First-principles data

Task: estimate the r2SCAN+rVV10 result for P42/mnm SnO2(100) on P63mc BeO(11-20).
Answer: work of separation 0.849 J/m², shortest distance across 1.69 Å and interface dipole 0.364 eV

Task: estimate the HSE06 + SOC result for the GaAs0.75Sb0.25–Al0.25Ga0.75As0.9375Sb0.0625 heterointerface, (001) orientation, at the in-plane lattice constant of AlAs0.875Sb0.125.
Answer: electron barrier from the first layer into the second 0.152 eV, hole barrier from the first layer into the second 0.329 eV, calculated first layer's gap 0.887 eV and calculated second layer's gap 1.37 eV

Q: What does r2SCAN+rVV10 give for PbO(100) grown on SnO2(101)?
A: The work of separation is 0.483 J/m², the shortest distance across is 2.94 Å and the interface dipole is -0.902 eV.

Q: What does r2SCAN+rVV10 with HSE06 band edges give for NaErS2(10-14)/Ag2BaS2(0001), coincidence cell 3 (remark: 4f levels left out)?
A: The valence offset (film less substrate) is -0.398 eV and the conduction offset (film less substrate) is 0.754 eV.

Task: estimate the r2SCAN+rVV10 with HSE06 band edges result for F-43m GaSb(110) on Fm-3m HfO2(110).
Answer: valence offset (film less substrate) 3.43 eV and conduction offset (film less substrate) -1.38 eV

Q: What does r2SCAN+rVV10 with HSE06 band edges give for Ir(111) in contact with ThO2(111)?
A: The electron barrier is 3.16 eV.

Task: estimate the r2SCAN+rVV10 with HSE06 band edges result for CoSi(111)/BaI2(001) (remark: this method failed a lab check: a barrier's change between two metals on one substrate).
Answer: electron barrier 1.46 eV and hole barrier 2.44 eV

Q: What does r2SCAN+rVV10 give for Pm-3m TiIr3(100) on Pnma CaSnO3(010)?
A: The shortest distance across is 1.86 Å and the interface dipole is 0.508 eV.

Task: estimate the r2SCAN+rVV10 result for I4/mmm Sr4P2O(101) on Fm-3m SrSe(100), fit 2.
Answer: work of separation 0.727 J/m², shortest distance across 3.02 Å and interface dipole -0.341 eV

Q: What does an optimally tuned hybrid with spin-orbit coupling give for monoclinic aluminium niobate?
A: The calculated band gap is 5.95 eV.

Task: estimate the an optimally tuned hybrid (PBE-based) result for cubic spinel zinc indate.
Answer: tuned share of exact exchange at short range 23.2 % and spread of the Wannier function that it's tuned on 1.41 Å²

Q: What does r2SCAN+rVV10 give for P6/mmm LaZn5(10-10) on Pmmn Cu3Sn(001)?
A: The work of separation is 2.76 J/m², the shortest distance across is 2.35 Å and the contact potential is -0.502 eV.

Q: What does r2SCAN+rVV10 give for monolayer MoTe2 on Cu(111)?
A: The unrelaxed work of separation is 1.06 J/m², the spacing is 2.53 Å, the work function of the contact is 4.77 eV and the change of vacuum level on adding the sheet is -0.542 eV.

Task: estimate the r2SCAN meta-GGA result for tetragonal Ga3Co4Ta (#139).
Answer: formation energy -0.27 eV per atom

Q: What does r2SCAN+rVV10 give for LaSn3(110) grown on Hf3Ge2(100)?
A: The work of separation is 2.48 J/m², the shortest distance across is 2.64 Å and the contact potential is 0.801 eV.

Q: What does r2SCAN+rVV10 with HSE06 band edges give for Fd-3m Si(110) on R-3c Ga2O3(01-12), fit 2?
A: The valence offset (film less substrate) is 3.90 eV and the conduction offset (film less substrate) is 0.383 eV.
Experiment gives the interface of Si with Ga2O3 (amorphous) a valence band offset of 3.5 eV (Si's edge is the higher, amorphous Ga2O3, by PLD, XPS Kraut method) and a conduction band offset of 0.2 eV (Ga2O3's edge is the higher, amorphous Ga2O3, by PLD, XPS Kraut method).

Task: estimate the r2SCAN+rVV10 with HSE06 band edges result for AgAuF4(100)/Ge(100), coincidence cell 2.
Answer: valence offset (film less substrate) -1.82 eV and conduction offset (film less substrate) -0.191 eV

Q: What does r2SCAN+rVV10 with HSE06 band edges give for Bi2Te3(0001)/hexagonal BN(0001)?
A: The valence offset (film less substrate) is 1.48 eV and the conduction offset (film less substrate) is -3.77 eV.

Q: What does HSE06 + SOC give for the Zn0.25Cd0.75Se–Zn0.3125Cd0.625Mg0.0625S0.6875Se0.3125 heterointerface, (001) orientation, at the in-plane lattice constant of InP?
A: The electron barrier from the first layer into the second is 0.183 eV, the hole barrier from the first layer into the second is 0.382 eV, the calculated first layer's gap is 1.51 eV and the calculated second layer's gap is 2.07 eV.

Task: estimate the HSE06 with r2SCAN's spin-orbit shift result for a bilayer with PbO on top of PdS2.
Answer: calculated lower sheet's gap 2.21 eV and calculated upper sheet's gap 3.56 eV

Q: What does r2SCAN+rVV10 give for Li(110) grown on Ta6S(10-1), coincidence cell 4?
A: The work of separation is 1.89 J/m², the shortest distance across is 2.31 Å and the contact potential is -0.655 eV.

Task: estimate the r2SCAN+rVV10 with HSE06 band edges result for hexagonal NbN(10-10)/B6As(10-11) (remark: this method failed a lab check: a barrier's change between two metals on one substrate).
Answer: electron barrier 0.988 eV and hole barrier 2.40 eV

Q: What does r2SCAN+rVV10 give for RbLuS2(10-11) grown on MgGeP2(110)?
A: The work of separation is 0.560 J/m², the shortest distance across is 2.30 Å and the interface dipole is -2.21 eV.

Q: What does r2SCAN+rVV10 give for single-layer PtSe2 in contact with Pt3Sn(111)?
A: The unrelaxed work of separation is 1.15 J/m², the spacing is 2.54 Å, the work function of the contact is 5.21 eV and the change of vacuum level on adding the sheet is -0.274 eV.

Task: estimate the r2SCAN+rVV10 result for Fm-3m Rh(111) on P-4m2 AlInAs2(100) [zincblende (110)], fit 4 (remark: this method failed a lab check: work of separation).
Answer: work of separation 2.89 J/m²

Q: What does r2SCAN+rVV10 with HSE06 band edges give for cubic ZnS(111)A/SrUO4(01-12), coincidence cell 2?
A: The valence offset (film less substrate) is 1.92 eV and the conduction offset (film less substrate) is 1.97 eV.

Q: What does r2SCAN meta-GGA give for tetragonal Bi4Pd4Zr3 (#121)?
A: The calculated least direct gap is 1.07 eV and the calculated band gap with spin-orbit coupling is 0.45 eV.

Q: What does r2SCAN+rVV10 with HSE06 band edges give for Fm-3m NbN(100) on Pnma PrScO3(100) (remark: this method failed a lab check: a barrier's change between two metals on one substrate; 4f levels left out)?
A: The electron barrier is 1.88 eV and the hole barrier is 4.19 eV.

Task: estimate the r2SCAN+rVV10 with HSE06 band edges result for NbFeSb(110)/Ge(110), coincidence cell 3.
Answer: valence offset (film less substrate) -0.478 eV and conduction offset (film less substrate) 0.107 eV

Q: What does r2SCAN+rVV10 with HSE06 band edges give for Bi2Te2S(0001)/WSe2(0001)?
A: The valence offset (film less substrate) is -0.285 eV and the conduction offset (film less substrate) is -1.47 eV.

Q: What does r2SCAN+rVV10 give for Sn(100) grown on CoSi(100), coincidence cell 3?
A: The work of separation is 1.92 J/m², the shortest distance across is 2.59 Å and the contact potential is -0.483 eV.

Task: estimate the r2SCAN+rVV10 with HSE06 band edges result for Fm-3m Cu(100) on Fd-3m MgIn2S4(100) (remark: this method failed a lab check: a barrier's change between two metals on one substrate).
Answer: electron barrier 0.423 eV and hole barrier 2.30 eV